{"formula": "aqueous equilibrium [Ru(H2O)6]³⁺ + C6H6NO6³⁻ ⇌ [Ru(C6H6NO6)(H2O)2] + 4 H2O", "case": "ligand, in any protonation state: nitrilotriacetate", "xc": "PBE0-D3(BJ)/SMD//B3LYP-D4 with 12 explicit outer waters", "remark": "the same calculation in ωB97M-V/SMD missed its lab check; the method's mean absolute error on like measurements is 2.2 log units", "log K for binding at 25 °C": 29.6}
{"formula": "gas-phase reaction HfCl3(NHMe) → HfHCl3 + HN=CH2", "xc": "transition-state theory on ωB97M(2)//PBE0-D3(BJ)", "remark": "not checked against measurements; the saddle lies below the separated products", "log10 of the high-pressure-limit rate constant in s⁻¹ at 200 °C": -8.5, "log10 of the high-pressure-limit rate constant in s⁻¹ at 300 °C": -4.5, "log10 of the high-pressure-limit rate constant in s⁻¹ at 400 °C": -1.9}
{"formula": "amorphous InGaZnO4 cooled from the melt at 3 K/ps", "case": "Ga atom (with a share of the trapped electrons; neighbours O at 1.82, 1.91 and 1.92 Å; nearest metal Zn at 2.34 Å; 4.51 Å from the defect) at interstitial H (charge -1; as a hydroxyl; nearest metals Ga at 2.4 Å, Zn at 2.5 Å, Ga at 2.5 Å, Zn at 2.7 Å and Zn at 2.8 Å)", "xc": "HSE06 on r²SCAN geometries", "remark": "such values missed their lab check; a learned potential made the glass; it may ionize in a larger cell; metals trap two of the electrons, and in HSE06 such forms are almost never as stable as charge +1; includes a lasting rearrangement of the glass", "⁷¹Ga NMR quadrupolar coupling parameter C_Q [MHz]": -27.2, "electric field gradient asymmetry parameter": 0.38}
{"formula": "tetragonal germanium oxide", "case": "C interstitial defect (C_i), in the lowest-energy configuration along its migration path", "xc": "r2SCAN", "remark": "not checked against measurements", "minimum principal component of the elastic dipole tensor, charge state +2, Fermi level at the valence band maximum (positive for expansion) [eV]": 13.1, "middle of the three eigenvalues of the elastic dipole P, charge state q = +2, Fermi level pinned at the VBM, P > 0 for expansion [eV]": 13.3, "largest principal value of the elastic dipole tensor in charge state +2 with the Fermi level at the VBM (positive for lattice expansion) [eV]": 21.5}
{"formula": "amorphous oxide with a metal composition of In:Ga:Zn = 3:2:1", "case": "O atom (bonded to 2 In and 1 Zn; 2.77 Å from the defect) at an O vacancy holding one H (charge -1; as H on metal; the missing O was bonded to 3 In and 1 Ga; nearest metals Ga at 2.0 Å, In at 2.3 Å, In at 2.3 Å, In at 2.8 Å and Zn at 3.5 Å)", "xc": "r2SCAN", "remark": "not checked against measurements; a learned potential made the glass; it may ionize in a larger cell; metals trap two of the electrons, and in HSE06 such forms are almost never as stable as charge +1; includes a lasting rearrangement of the glass; without the cell's charged background, about 0.2 eV higher per unit of positive charge; with the core hole its sign may differ", "initial-state O 1s core-level binding energy shift relative to the O average in the defect-free film [eV]": -0.25, "initial-state contribution to the O 1s binding energy shift, referenced to the same atom with no defect present [eV]": 0.05}
{"formula": "GeAsSe", "sg": "Pnna", "case": "interstitial Ru", "xc": "HSE06", "remark": "a lower state may be missing; less sure for a partly filled d or f shell; this method missed its lab check", "acceptor ionization energy (0/−1) [eV]": 1.71, "transition level ε(0/−1) measured down from the CBM [eV]": 0.60}
{"formula": "breakdown of Co(CO)4 already adsorbed on cobalt (0001) into Co(CO)3* and CO*", "xc": "harmonic transition-state theory on rev-vdW-DF2", "remark": "this method missed its lab check on barriers; it probably has a faster way to split; further bonds break past the saddle", "log10 of the reaction probability per gas-surface collision at 300 °C": 0.0}
{"formula": "O⁻ + SeO⁺ ion-pair channel of gas-phase SeO2 under electron impact", "xc": "CCSD(T)//ωB97X-D3(BJ)", "remark": "not checked against measurements", "0 K thermochemical limit for the reaction [eV]": 12.69}
{"formula": "dissociative ionization of gas-phase SiF2Br2 by electron impact to give SiFBr2⁺ + F + 2e⁻", "xc": "ωB97M-V//ωB97X-D3(BJ)", "remark": "not checked against measurements", "0 K thermochemical limit for the reaction [eV]": 14.47}
{"formula": "wurtzite aluminium nitride", "case": "defect pair of O substituting for N and a N vacancy (ON–VN), charge +1, spin 1/2, about Cs symmetry, nucleus: Al with 3 N at 1.85 to 1.86 Å and 1 O at 1.90 Å, 3.19 Å from the atom with the most spin", "xc": "DD-PBE0 on HSE06 geometries", "remark": "the isotropic part lacks core polarization", "isotropic hyperfine parameter a for ²⁷Al [MHz]": 11.6, "²⁷Al anisotropic hyperfine constant b (A∥ = a + 2b) [MHz]": 1.33}
{"formula": "pristine monoclinic HfO2(-111)", "case": "F atom (bonded to Hf of the surface) of reacted SiF4 (split into F3Si (on Hf and O) and F (on Hf)), adsorbed at a surface density of 0.76 × 10¹⁴ per cm²", "xc": "HSE06 ΔSCF on r²SCAN+rVV10 geometries", "remark": "its lab check passed, but had no case like this; other products may be lower", "F 1s binding energy (referenced to the vacuum level of the adsorbate-free surface, calibrated to one measured line) [eV]": 689.16}
{"formula": "Ru(0001), with a quarter layer of O in hcp hollows (2×2)", "case": "surface O atom (bonded to 3 Ru, and to Al of the adsorbate; 0.1 Å above the adsorbate-free surface's top heavy atom) beside intact adsorbed AlMe2(OiPr), coverage 0.99 per nm²", "xc": "r²SCAN+rVV10", "shortest O-Ru bond distance [angstrom]": 2.06, "longest O–Ru bond [angstrom]": 2.11, "O–Al(ads) bond length [angstrom]": 1.86}